Computed values

rutile SnO2, at 4.5 GPa by PET-MAD-S 1.6 (machine-learned potential) (remark: without LO-TO splitting) → top optical phonon 786 cm⁻¹ [experiment: SnO2 (rutile, P42/mnm) at ambient pressure: highest zone-centre phonon = 777 cm⁻¹ (single crystal, B2g mode)]